Computed values

perovskite BaZrO3 with 1 Sc for Zr and 1 Nb for Zr in 8 formula units, lowest arrangement found, stress-free, space group C2/m | r2SCAN+rVV10 (remark: not checked against measurements; its symmetry isn't settled) | mean bond length of Ba: 2.951 Å | shortest bond of Ba: 2.905 Å | effective coordination number of Ba: 12.0 | largest displacement of Ba from its ideal site: 0.05 Å | mean bond length of Zr: 2.093 Å | shortest bond of Zr: 2.074 Å
superlattice of alternating (111) layers of perovskite BaTiO3 and BaSnO3, fully relaxed R-3m cell, repeat of 2 + 2 cation layers | r2SCAN+rVV10 (remark: not checked against measurements; its symmetry isn't settled) | mean bond length of Ba: 2.865 Å | shortest bond of Ba: 2.830 Å | effective coordination number of Ba: 12.0 | largest displacement of Ba from its ideal site: 0.04 Å | mean bond length of Ti: 1.990 Å | shortest bond of Ti: 1.974 Å
Ba5Hf4O13 in the Ruddlesden-Popper structure, I4/mmm symmetry, under stress-free conditions | r2SCAN+rVV10 (remark: not checked against measurements) | mean bond length of Ba: 2.909 Å | shortest bond of Ba: 2.639 Å | effective coordination number of Ba: 10.7 | largest displacement of Ba from its ideal site: 0.06 Å | mean bond length of Hf: 2.083 Å | shortest bond of Hf: 2.075 Å